{"formula": "amorphous phase of In-Ga-Zn-O with 2:1:1 cation stoichiometry", "case": "H atom (of a hydroxyl; nearest O at 0.976 and 2.07 Å; its O has In at 2.14 Å (which has 5 O), In at 2.35 Å (6 O), In at 2.41 Å (6 O)) at interstitial H (charge -1; as a hydroxyl; nearest metals In at 2.4 Å, In at 2.6 Å, Zn at 2.6 Å, In at 2.6 Å and In at 3.3 Å)", "xc": "LAK on r2SCAN geometries", "remark": "such values missed their lab check, which had only other elements; a learned potential made the glass; it may ionize in a larger cell; metals trap two of the electrons, and in HSE06 such forms are almost never as stable as charge +1", "electric quadrupole coupling constant C_Q of the ²H nucleus [MHz]": 0.263, "η (EFG)": 0.01}